DFT results

clean Mo(110) surface, reaction PhCOOH → C7H5O2* + H* (by O-H scission; PhCOOH = benzoic acid), 1.12 nm² slab cell, gas phase at 10 Pa by transition-state theory on r²SCAN+rVV10 (remark: this method missed its lab check on sticking probabilities) -> log10(net TOF / s⁻¹) at 150 °C, without competing reactions 4.4, log10(net TOF / s⁻¹) at 250 °C, without competing reactions 4.3, log10(net TOF / s⁻¹) at 350 °C, without competing reactions 4.3, log10(net TOF / s⁻¹) at 450 °C, without competing reactions 4.2
clean Ru(0001) surface, reaction Ru(dmbd)(CO)3 → Ru(dmbd)(CO)2* + CO* (Ru(dmbd)(CO)3 = tricarbonyl(2,3-dimethylbutadiene)ruthenium) at a full inhibitor layer of trimethoxy(propyl)silane (bound by Si(nPr)(OMe)3 → SiC6H15O3* + ½ H2; 1.9 per nm²), less one molecule per cell,, 1.57 nm² slab cell, gas phase at 10 Pa by transition-state theory on optB88-vdW//r²SCAN+rVV10 (remark: not checked against measurements; from a constrained structure, not a true saddle; with estimated vibrations) -> log10(net TOF / s⁻¹) at 150 °C, without competing reactions 4.2, log10(net TOF / s⁻¹) at 250 °C, without competing reactions 4.1, log10(net TOF / s⁻¹) at 350 °C, without competing reactions 4.1